Mg-Zr co-doped wurtzite GaN with 12.5% Mg and 12.5% Zr on the cation sites, stress-free, one quasi-random Ga36Mg6Zr6N48 cell; LDA (remark: not checked against measurements); longitudinal sound speed along c at open circuit: 7.11 km/s
dissociative electron ionisation of an isolated CoF$_2$Cl molecule into CoFCl⁺, atomic fluorine and 2 outgoing electrons; r²SCAN-D4//ωB97X-D3(BJ) (remark: not checked against measurements); thermochemical threshold energy at 0 K: 13.77 eV
amorphous InGaZnO4 of low density (5.53 g/cm³), Ga atom (neighbours O at 1.80, 1.81, 1.83 and 1.93 Å; nearest metal Ga at 2.85 Å; 1.8 Å from the defect) at an O vacancy (charge +2; the missing O was bonded to 2 Ga and 1 Zn; nearest metals Ga at 1.8 Å, Zn at 2.0 Å, Ga at 2.1 Å, Ga at 3.3 Å and Ga at 3.7 Å); LAK ΔSCF on r²SCAN geometries (remark: not checked against measurements; a learned potential made the glass; without the cell's charged background, about 0.2 eV higher per unit of positive charge); core-level Ga 2p binding-energy shift (relative to its element's mean in the defect-free film): 0.19 eV
a free-standing (001) film of 6 cation layers cut from antipolar orthorhombic (Pbca) ZrO2, indexed on a 10.1 × 5.3 × 5.1 Å cell, in-plane lattice relaxed, with areas as cut, bare; r²SCAN+rVV10 (remark: not checked against measurements); mean cation Bader charge in cation layer 1 (counted from the surface, mean of both faces): 2.59 e; mean cation Bader charge in cation layer 2 (counted from the surface, mean of both faces): 2.67 e; mean cation Bader charge in cation layer 3 (counted from the surface, mean of both faces): 2.68 e